DFT results

Al3GeMn (Pmm2) | r2SCAN meta-GGA | V/N 16.7 Å3/atom
fcc elemental tantalum, (0 0 1)-oriented surface | r2SCAN meta-GGA | E_vac − E_F 4.58 eV [experiment: Ta (Im-3m): work function 4.15 eV (single crystal, (001) face)]